Simulation summary

| Compound | Functional | Excess of the least direct gap over the band gap by G0W0 from r2SCAN [eV] |
|---|---|---|
| alpha-NaAlO2 | G0W0 from r²SCAN | 0.00 |